At the DFT-r2SCAN level, TiV in Imma, orthorhombic (remark: doubtful: the cell's symmetry or starting geometry may have kept it from a lower structure) shows a density of states within about 0.2 eV of the Fermi level of 1.388 states/eV per atom, a mean Fermi velocity of 2.378 10⁵ m/s, a Drude plasma energy (mean over directions) of 4.187 eV and a resistivity times mean free path, ρλ (mean over directions) of 8.443 10⁻¹⁶ Ω m².

According to DFT-HSE06, YScAg2 in P4/mmm, tetragonal (using the YScCu2 cell parameters) has a density of states within about 0.2 eV of the Fermi level of 0.492 states/eV per atom and a mean Fermi velocity of 6.168 10⁵ m/s.

According to DFT (LDA), CoPt3Al4 in R3, rhombohedral (under an applied pressure of 1.5 GPa) has a density of states within about 0.2 eV of the Fermi level of 0.601 states/eV per atom.

At the SCAN level, AlB2-type zirconium boride ((10-10) biaxial strain, ε = -1%) shows a density of states within about 0.2 eV of the Fermi level of 0.098 states/eV per atom, an energy relative to the unstrained cell of 3.972 meV/atom and a mean in-plane stress, positive in tension of -6.402 GPa.

According to DFT (LDA), Hf2ZrWN4 in Pmm2, orthorhombic has a density of states within about 0.2 eV of the Fermi level of 0.366 states/eV per atom.

At the DFT (LDA) level, Ti2PdAu in Fm-3m, cubic shows a density of states within about 0.2 eV of the Fermi level of 1.648 states/eV per atom and a mean Fermi velocity of 2.688 10⁵ m/s.

According to HSEsol, MgLaAg2Al in I-4m2, tetragonal (using the MgLaCu2Al cell parameters) has a density of states within about 0.2 eV of the Fermi level of 0.604 states/eV per atom.

According to DFT-r2SCAN, ZrHf2W in P4/mmm, tetragonal has a density of states within about 0.2 eV of the Fermi level of 1.403 states/eV per atom, a mean Fermi velocity of 3.676 10⁵ m/s, a Drude plasma energy (mean over directions) of 5.555 eV, a Drude plasma energy (in the basal plane) of 6.160 eV, a Drude plasma energy (along c) of 4.084 eV and a resistivity times mean free path, ρλ (mean over directions) of 6.754 10⁻¹⁶ Ω m².

According to DFT-r2SCAN, ZrAu2 in I4/mmm (on the lattice of NbAu2) has a density of states within about 0.2 eV of the Fermi level of 0.711 states/eV per atom and a mean Fermi velocity of 6.392 10⁵ m/s.

At the GAM level, CuSi in Immm, orthorhombic shows a density of states within about 0.2 eV of the Fermi level of 0.256 states/eV per atom and a mean Fermi velocity of 8.189 10⁵ m/s.

According to mBEEF, Mn2CSb in P63/mmc, hexagonal has a density of states within about 0.2 eV of the Fermi level of 0.427 states/eV per atom, a spin polarisation near the Fermi level of -22.00 % and a largest spin moment on one atom of 2.756 μB.

According to SCAN, Mn (elemental manganese) in R-3m, rhombohedral (under an applied pressure of 5 GPa) has a density of states within about 0.2 eV of the Fermi level of 1.227 states/eV per atom and a mean Fermi velocity of 2.998 10⁵ m/s.

At the DFT-PBEsol level, TiTaCu in P4/nmm, tetragonal shows a density of states within about 0.2 eV of the Fermi level of 0.909 states/eV per atom.

According to DFT-HSE06, CaZr2Pt2 in I4/mmm, tetragonal has a density of states within about 0.2 eV of the Fermi level of 0.364 states/eV per atom, a shear modulus (Hill average) of 40.73 GPa, a Young's modulus (Hill average) of 109.2 GPa, an elastic constant C11 of 190.1 GPa, an elastic constant C12 of 72.59 GPa and an elastic constant C13 of 91.09 GPa.

According to DFT-PBEsol, ZrZn2Ge in I4/mmm, tetragonal has a density of states within about 0.2 eV of the Fermi level of 0.514 states/eV per atom, a mean Fermi velocity of 4.726 10⁵ m/s, a Drude plasma energy (mean over directions) of 4.815 eV, a Drude plasma energy (in the basal plane) of 4.802 eV, a Drude plasma energy (along c) of 4.839 eV and a resistivity times mean free path, ρλ (mean over directions) of 13.08 10⁻¹⁶ Ω m².

According to SOGGA11, Mo2AlC in R-3m has a density of states within about 0.2 eV of the Fermi level of 1.112 states/eV per atom and a mean Fermi velocity of 2.955 10⁵ m/s.

According to PBEsol+D3(BJ), CaLiSn in I4/mmm, tetragonal (using the CaLiBi cell parameters) (remark: doubtful) has a density of states within about 0.2 eV of the Fermi level of 0.758 states/eV per atom.

At the DFT-PBEsol level, In4AsSb3 in R3m (on the lattice of In4PSb3) shows a density of states within about 0.2 eV of the Fermi level of 0.044 states/eV per atom.

According to DFT (LDA), ordered Sn0.5Si0.5P in I-42d, tetragonal (using the ZnSiP2 cell parameters) has a density of states within about 0.2 eV of the Fermi level of 0.566 states/eV per atom.

At the DFT (LDA) level, Ni5SbTe2 in I4/mmm, tetragonal shows a density of states within about 0.2 eV of the Fermi level of 0.773 states/eV per atom.

According to rSCAN, YScSb2 in R-3m, rhombohedral has a density of states within about 0.2 eV of the Fermi level of 0.137 states/eV per atom.

According to DFT-HSE06, Zr2WV3 in R-3m, rhombohedral has a density of states within about 0.2 eV of the Fermi level of 0.962 states/eV per atom.

According to SG4, ordered Ba0.5Sr0.5Ag2 in Immm, orthorhombic has a density of states within about 0.2 eV of the Fermi level of 0.369 states/eV per atom.

According to LDA (VWN), LaScS2 in R3m, rhombohedral has a density of states within about 0.2 eV of the Fermi level of 0.388 states/eV per atom.